Computed values

Within HSE06 hybrid DFT, Mg3Ru3Al2B16 (P-62m) is found to have a theoretical band gap of 0.00 eV.
Within r2SCAN meta-GGA, BiPtO (P4/nmm) is found to have a density of 12.78 g/cm³, an energy above competing phases of 257 meV/atom, a cohesive energy of 4.12 eV/atom and a states at Fermi level of 0.39 per eV per atom.
CoSc6AlO12 (R-3) was studied in r2SCAN meta-GGA, where its shear modulus equals 91 GPa and its Young's modulus equals 237 GPa.
BaLa4Si3O13 (P-3) (temperature: 300) was studied in HSE06 hybrid DFT, where its lattice thermal conductivity in HSE06 at 300 K in the best direction equals 1.55 W/(m K), its mean lattice thermal conductivity with one isotope of each element at 300 K by the Boltzmann equation in HSE06 equals 1.40 W/(m K), its share of the heat-carrying phonons' scattering that is by four-phonon collisions at 300 K by the Boltzmann equation in HSE06 equals 15.6 %, its free path beyond which half of the heat is carried at 300 K by the Boltzmann equation in HSE06 equals 14.5 nm, its lattice thermal conductivity along a at 300 K by the Boltzmann equation in HSE06 equals 1.32 W/(m K) and its lattice thermal conductivity along b at 300 K by the Boltzmann equation in HSE06 equals 1.32 W/(m K).